Simulation summary

compound  space group  theory  remark  mixing enthalpy (reference states: Ag and Pd, both in space group P63/mmc) [meV per atom]
orthorhombic Pd5Ag3  Imm2, #44  r2SCAN+D3(BJ)-ATM  doubtful: it includes the strain energy of another functional's geometry  -57.81